Computed values

MS0 gives Cs2SrZnBr6 in Fm-3m a mean electron mass of 0.37 electron masses. DFT (r2SCAN) gives cubic perovskite yttrium monoaluminate in Pm3̄m a mean electron mass of 0.47 electron masses. PBEsol+D3(BJ) predicts that trigonal AlCaHSn in P3m1 has a mean electron mass of 0.21 electron masses. mBEEF predicts that Cd4Al2AsPN8 in Pm has a mean electron mass of 0.24 electron masses. PBEsol+D3(BJ) predicts that orthorhombic Ba₂C₃ in Pnnm has a mean electron mass of 0.92 electron masses. AM05 gives orthorhombic HfOPb₂S₃ in Immm a mean electron mass of 0.21 electron masses. DFT (PBEsol) gives tetragonal Al₂S₈Zn₅ in I4̄m2 a mean electron mass of 0.21 electron masses. hybrid DFT (HSE06) predicts that monoclinic Hg₂STe₃Zn₂ in Pm has a mean electron mass of 0.06 electron masses. DFT (r2SCAN) gives orthorhombic AlInPSb in P222₁ a mean electron mass of 0.13 electron masses. DFT (PBEsol) gives orthorhombic AlAs₃Ga₃Sb in Pmm2 (remark: doubtful: the gap is so narrow that the bands may be inverted) a mean electron mass of 0.03 electron masses. rVV10 predicts that CaThI4Br2 in C2 has a mean electron mass of 1.22 electron masses. MS1 gives tetragonal BaF₄Ge in P4/mmm a mean electron mass of 0.59 electron masses. DFT (PBEsol) gives tetragonal BPSi₂ in I4̄2d (remark: doubtful: the gap is so narrow that the bands may be inverted) a mean electron mass of 0.29 electron masses. hybrid DFT (HSE06) gives Ag2HgSiSeTe3 in Cm a mean electron mass of 0.11 electron masses. DFT (PBEsol) gives trigonal CdO₆TeTi in P312 a mean electron mass of 0.43 electron masses. AK13 gives monoclinic Ag₂AuF₆K₃ in C2/m a mean electron mass of 2.43 electron masses. DFT (r2SCAN) gives monoclinic AlAs₂Ga₄InSb₄ in C2 (remark: doubtful: the gap is so narrow that the bands may be inverted) a mean electron mass of 0.03 electron masses. DFT-LDA predicts that SrZnAsI in R-3m (remark: doubtful: the gap is so narrow that the bands may be inverted) has a mean electron mass of 0.12 electron masses. hybrid DFT (HSE06) gives monoclinic CdHg₂Te₄Zn in Cm a mean electron mass of 0.06 electron masses. DFT (r2SCAN) gives InGa4P3As2 in Imm2 a mean electron mass of 0.09 electron masses. hybrid DFT (HSE06) predicts that trigonal HNaPRb in P3m1 has a mean electron mass of 0.29 electron masses. BEEF-vdW gives tetragonal CdK₂S₄Si in I4̄2m a mean electron mass of 0.39 electron masses. WC gives rhombohedral Al₂BGaN₄ in R3m a mean electron mass of 0.40 electron masses. DFT (PBEsol) predicts that monoclinic Cd₂MgS₆Zn₃ in Cm has a mean electron mass of 0.17 electron masses. SCAN+rVV10 predicts that SrPb2Te3 in P-3m1 has a mean electron mass of 0.19 electron masses. r²SCAN+D3(BJ)-ATM predicts that cubic Fr₂I₆InY in Fm3̄m has a mean electron mass of 0.58 electron masses. rVV10 predicts that monoclinic Cl₈Ge₂Ti in C2/m (remark: doubtful) has a mean electron mass of 1.28 electron masses. DFT (PBEsol) predicts that KB2BiO6 in R-3 has a mean electron mass of 1.03 electron masses. MS0 gives hexagonal FrInTe₂ in P6₃/mmc a mean electron mass of 0.32 electron masses. DFT (PBEsol) gives monoclinic Al₃AsPSb in Cm a mean electron mass of 0.32 electron masses. vdW-DF-cx predicts that tetragonal Al₄As₂GaSb₃ in I4̄m2 (remark: doubtful) has a mean electron mass of 0.19 electron masses. DFT (PBEsol) gives tetragonal AgCuSe₄SiZn in I4̄ a mean electron mass of 0.08 electron masses.